DFT results

With rev-vdW-DF2, we obtain for RhF5 adsorbed on Rh(111) (remark: this method missed its lab check) an E_ad (negative = bound) of -4.71 eV and a formation energy relative to Rh(s), HF(g) and H2(g) of 1.89 eV.
Calculations on Pt incorporated on the Si sublattice in β-trisilicon tetranitride (total magnetization (μB): 1 for q = +1, 0 for q = 0) with HISS (remark: this method missed its lab check) yield a transition level ε(1+/0) measured from the VBM of 1.13 eV and a transition level ε(1+/0) measured down from the CBM of 5.49 eV.